[r²SCAN+rVV10] α-cristobalite SiO2(101) slab bearing 4.9 single silanols (≡Si-OH) per square nanometer of surface, band of the torsion of OH bonded to Hf (one mode per cell) at the reacting site after the step Hf-O-H* + Hf(NMe2)4 → Hf-O-Hf(NMe2)3* + HNMe2 (earlier: HfCl4 binds at O-H and loses Cl as HCl, then H2O replaces the grafted group's Cl with OH, releasing HCl (three times)), 1.6 nm² cell (remark: not checked against measurements; the product may have lower forms; less sure, as it couples to atoms that were held): IR intensity per cell from the dynamic dipole normal to the surface = 23 km/mol